DFT results

We ran rVV10 on Bi3S4 (R-3m) (-0.8% biaxial strain in the (0001) plane) and found that its atomic volume is 27.0 Å^3/atom.